LDA predicts that L12 Ni$_{3}$Mn (space group Pm$\bar{3}$m, No. 221) has a total magnetic moment per atom of 1.11 μB per atom. As measured, it has a saturation moment per atom of 1.02 μB (Cu3Au type (L1_2)).
r²SCAN predicts that Ba4AgV3O12 (space group Im-3m) has a total magnetic moment per atom of 0.00 μB per atom.